* La on Hf's site near the interface of amorphous HfO2 on amorphous InGaZn4O7, 0.8 Å into the amorphous HfO2 from interface 1, at a site bonded to 5 O: HISS (remark: one site in one model; shallow levels aren't counted) equilibrium trap charge state with EF at Ev of a-InGaZn₄O₇ 1 e, equilibrium defect charge in the n-type limit, EF = EC of amorphous InGaZn₄O₇ -1 e